{"formula": "tetragonal Sc2Sr3O5Se", "sg": "P4/mmm", "xc": "N12", "shear modulus (Hill average) [GPa]": 23.63, "Young's modulus (Hill average) [GPa]": 65.46, "elastic constant C11 [GPa]": 178.6, "elastic constant C12 [GPa]": 101.3, "elastic constant C13 [GPa]": 48.39}
{"formula": "rhombohedral titanium indium boride Ti2InB6", "sg": "R-3m", "xc": "PET-OMat-S (machine-learned potential)", "shear modulus (Hill average) [GPa]": 151.9, "Young's modulus (Hill average) [GPa]": 364.3, "elastic constant C11 [GPa]": 476.9, "elastic constant C12 [GPa]": 59.33, "elastic constant C13 [GPa]": 115.2, "elastic constant C33 [GPa]": 303.5}
{"formula": "cubic potassium calcium iridium hydride KCaIrH6", "sg": "F-43m", "xc": "DFT-LDA", "shear modulus (Hill average) [GPa]": 22.77, "Young's modulus (Hill average) [GPa]": 58.45, "elastic constant C11 [GPa]": 79.41, "elastic constant C12 [GPa]": 27.68, "elastic constant C44 [GPa]": 20.92}
{"formula": "tetragonal intermetallic PtNiCu6", "sg": "P4/mmm", "xc": "EAM (force field)", "shear modulus (Hill average) [GPa]": 59.47, "Young's modulus (Hill average) [GPa]": 157.2, "elastic constant C11 [GPa]": 189.8, "elastic constant C12 [GPa]": 128.4, "elastic constant C13 [GPa]": 125.1, "elastic constant C33 [GPa]": 187.8}
{"formula": "MnSiO3", "sg": "R-3", "xc": "GGA-PBEsol", "shear modulus (Hill average) [GPa]": 54.94, "Young's modulus (Hill average) [GPa]": 150.7, "largest spin moment on one atom [μB]": 4.093, "Poisson's ratio (Hill average)": 0.372}
{"formula": "SiGe5P8", "sg": "Cc", "xc": "PET-MAD-S 1.6 (machine-learned potential)", "shear modulus (Hill average) [GPa]": 29.75, "Young's modulus (Hill average) [GPa]": 74.61, "highest zone-centre vibration of the computed cell [cm⁻¹]": 498.1, "energy of mixing from Si3P4 and Ge3P4 in the P31c structure [meV/atom]": 0.851, "Poisson's ratio (Hill average)": 0.254, "longitudinal speed of sound in a polycrystal [km/s]": 5.120}
{"formula": "cubic copper cobalt phosphide CuCoP", "sg": "F-43m", "xc": "MACE-MPA-0 (machine-learned potential)", "shear modulus (Hill average) [GPa]": 57.90, "Young's modulus (Hill average) [GPa]": 156.1, "elastic constant C11 [GPa]": 260.7, "elastic constant C12 [GPa]": 125.7, "elastic constant C44 [GPa]": 52.27, "Poisson's ratio (Hill average)": 0.348}
{"formula": "tetragonal gold indium sulfide AuInS2", "sg": "P42/m", "xc": "MACE-MPA-0 (machine-learned potential)", "shear modulus (Hill average) [GPa]": 5.22, "Young's modulus (Hill average) [GPa]": 13.03, "elastic constant C11 [GPa]": 13.55, "elastic constant C12 [GPa]": 0.27, "elastic constant C13 [GPa]": 4.09, "elastic constant C33 [GPa]": 49.81}